HISS + one-dimensional multiphonon theory with HSE06 coupling predicts that a defect pair of a H interstitial defect and Zn on the In site (H_{i}–Zn_{In}) in bixbyite indium oxide (In site in a shell of 6 O, mean radius 2.19 Å, charge states +1 and 0 with net moments of 1 μB and 0 μB respectively, the 0 state being metastable) (remark: the carrier changes its orbital on the way; the host also self-traps holes; from an extrapolated curve; such values missed their lab check badly, and real capture can be far faster) has a σ_p (direct multiphonon, 300 K, q = 0) of 4e-15 cm².
HSE06 predicts that Ta on the Al site (Ta_{Al}) in Ga7AlAs8 (space group F-43m, no. 216) (ordered alloy) has a r_min(Ta–As), charge state q = +2 of 2.47 Å, an off-center distance of the Ta dopant, charge state +2 of 0.06 Å, a r_min(Ta–As), charge state q = 0 of 2.51 Å and an off-center distance of the Ta dopant, charge state 0 of 0.00 Å.
r2SCAN + T-matrix and Boltzmann transport gives Sc on Zn's site in ZnInGaO4 (space group R3m) (ordered model, charge +1, no free-carrier scattering, 1e20 defects/cm³, 300 K, relaxation-time approximation) (remark: this method missed its lab check on dopants that give free carriers; the defect's scattering is probably a little low; the real, disordered material conducts heat much less well) a phonon mean free path at 50% cumulative thermal conductivity of 170 nm.
HSE06 gives hydrogen interstitial (H_i) in amorphous In-Si oxide with In:Si = 14:1 (structure 3, 152 atoms per cell) (remark: a learned potential made the glass; the activation energy is too high, to judge by measurements on In-Ga-Zn oxides) a percolation barrier for migration, referenced to the deepest site, charge +1 of 1.26 eV.